{"formula": "additional He atom in a-Ti35Si22N43", "case": "in one cell, at the highest saddle of the easiest endless path, with nearby atoms Ti 1.93, Ti 2.21, N 2.25 Å away", "xc": "r²SCAN", "remark": "a learned potential made the glass; no mode is imaginary here, as the unstable one also moves the host", "ν_min of the three He modes (host fixed) [cm-1]": 290, "middle of the three He normal-mode frequencies in a rigid host [cm-1]": 457, "frequency of the highest of three localized He vibrations with the host held fixed [cm-1]": 669}